According to r²SCAN, Bi2PtSe2 (P1, #1) has an E_f of -0.26 eV atom⁻¹.
According to r²SCAN+rVV10, NaH2S3 (P1) has a calculated band gap of 2.55 eV.
At the DD-r²SCANH with spin-orbit coupling level, NaSbSe2 (P21/c) shows a calculated band gap of 1.37 eV. Experimentally, NaSbSe2 (Fm-3m) has a band gap of 1.3 eV (298 K, approximate).
According to r²SCAN, the Ag12Cu4TeBr15 (2 1 1) surface (I-43m, #217) (remark: perhaps lowered by a distortion) has a specific surface energy of 0.10 J m-2.
According to r²SCAN, the (111) surface of epsilon-FeSi (P213) has a specific surface energy of 2.25 J m-2.
According to band alignment in G0W0 (on r²SCAN's bands), the Sr3(AsO4)2 (0001) surface (R-3m, #166) (atoms: as cut) has a G0W0 ionization potential of 5.58 eV and an EA (G0W0) of -1.81 eV.
At the r²SCAN level, Ba3FeMo2O12 (C2/c, #15) shows an E_f of -2.46 eV atom⁻¹.
According to r²SCAN+rVV10, CoSc2SbI2 (P3m1, #156) has a magnetic moment per atom of 0.00 μ_B/atom.
At the r²SCAN level, NaGdRu3Si2As (P4/nmm, #129) shows an average surface energy γ_avg of the Wulff particle of 0.64 J m-2, a Wulff area ratio A_{hkl}/A_total for the dominant form of 75 %, a flatness of the equilibrium crystal shape of 6.07, an elongation of the Wulff shape of 1, a Wadell sphericity of the Wulff polyhedron of 0.57 and a formation energy of a 5-nanometer particle of -0.623 eV atom⁻¹.
At the r²SCAN level, Sc6GeS5 (C2/m, #12) shows an elongation of the Wulff shape of 1, a flatness of the equilibrium crystal shape of 1, an average surface energy γ_avg of the Wulff particle of 0.67 J m-2, a formation energy of a 5-nanometer particle of -1.824 eV atom⁻¹ and a Wadell sphericity of the Wulff polyhedron of 0.81.
At the r²SCAN+U level, the (010) surface of CdNiSi2O6 (C2/c) (remark: may be polar) shows a specific surface energy of 2.28 J m-2.
At the r²SCAN+rVV10 level, Ag2GeS3 (Pnnm, #58) shows an E_f of -0.27 eV atom⁻¹. When Ag2GeS3 (Cmc21) is measured, the formation enthalpy is -198 kJ/mol (298 K, EMF).